Calculated properties

* LiMgSb in F-43m, (111) surface: r²SCAN+rVV10 (remark: may be polar) surface energy 0.65 J/m²
* In1 Pt5 Si1(001) surface in P4/mmm, tetragonal: r2SCAN meta-GGA surface energy 1.69 J/m²
* Pd1 Sb1 Y1(100) surface in F-43m, cubic, alternative termination: r²SCAN+rVV10 (remark: may be polar) surface energy 1.35 J/m²
* Lu1 Pt2 Si1(110) surface in Pnma, orthorhombic: r2SCAN meta-GGA surface energy 1.57 J/m²